Ni2FePdO6 (R3, #146) by r²SCAN+U -> magnetic moment on the iron atom 3.92 Bohr magnetons, magnetic moment on the palladium atom 0.04 Bohr magnetons
Cs2RbAs2 (C2/c, #15) by r²SCAN+rVV10 -> magnetic moment on the cesium atom 0.03 Bohr magnetons, magnetic moment on the arsenic atom 0.15 Bohr magnetons
Rb2CeNp2S6 (C2/m, #12) by r²SCAN+rVV10 -> magnetic moment on the cerium atom 0.64 Bohr magnetons, magnetic moment on the neptunium atom 3.45 Bohr magnetons
K3NaMn2Cl9 (P-3m1) by r²SCAN+U+rVV10 -> magnetic moment on the manganese atom 4.15 Bohr magnetons
PaSe2BrCl (P-1, #2) by r²SCAN+rVV10 -> magnetic moment on the protactinium atom 0.90 Bohr magnetons
Y3Co11B4 (P6/mmm, #191) by r2SCAN -> magnetic moment on the boron atom -0.03 Bohr magnetons
MnAgAu2 (P4/mmm, #123) by r2SCAN -> magnetic moment on the manganese atom 4.19 Bohr magnetons, magnetic moment on the gold atom 0.06 Bohr magnetons
Sc6IrP2 (P-62m, #189) by r2SCAN -> magnetic moment on the iridium atom 0.09 Bohr magnetons
Na2Eu(CO3)F3 (Pbca, #61) by r2SCAN -> magnetic moment on the europium atom 5.97 Bohr magnetons
Y2Fe14B (P4_2/mnm, #136) by r2SCAN -> magnetic moment on the boron atom -0.24 Bohr magnetons
YbRh2Si2 (I4/mmm, #139) by r2SCAN -> magnetic moment on the ytterbium atom 0.25 Bohr magnetons
CsNiPu2S4 (Cmcm, #63) by r2SCAN -> magnetic moment on the nickel atom -0.88 Bohr magnetons, magnetic moment on the plutonium atom 4.71 Bohr magnetons
LaRh2O5 (Pnma, #62) by r2SCAN -> magnetic moment on the rhodium atom 0.25 Bohr magnetons
Rb3Cu2F6 (I4/mmm, #139) by r2SCAN -> magnetic moment on the copper atom 0.43 Bohr magnetons
Cu3RuF8 (P2_1, #4) by r²SCAN+U -> magnetic moment on the ruthenium atom 0.70 Bohr magnetons
AgPu(SO4)2 (C2/m, #12) by r²SCAN+U -> magnetic moment on the plutonium atom 4.50 Bohr magnetons
NiRhPtZn (F-43m, #216) by r2SCAN -> magnetic moment on the nickel atom 1.10 Bohr magnetons, magnetic moment on the rhodium atom 0.69 Bohr magnetons, magnetic moment on the platinum atom 0.27 Bohr magnetons
Sr4AlIrO8 (P2_1/c, #14) by r2SCAN -> magnetic moment on the iridium atom 0.81 Bohr magnetons
Am2CmN3 (P-3m1, #164) by r2SCAN -> magnetic moment on the americium atom 5.62 Bohr magnetons, Cm magnetic moment 6.49 Bohr magnetons
Zr4Fe5Al (P4/mmm) by r2SCAN -> magnetic moment on the aluminum atom -0.10 Bohr magnetons
RbWF6 (P-1) by r²SCAN+U -> magnetic moment on the tungsten atom 0.44 Bohr magnetons
NiPtSe4 (P2/m, #10) by r²SCAN+rVV10 -> magnetic moment on the nickel atom 0.26 Bohr magnetons
Rb2CaV3F12 (R-3m, #166) by r²SCAN+U -> magnetic moment on the vanadium atom 1.78 Bohr magnetons
CuMn2(PO4)2 (P-1) by r²SCAN+U -> magnetic moment on the copper atom -0.66 Bohr magnetons, magnetic moment on the manganese atom 4.19 Bohr magnetons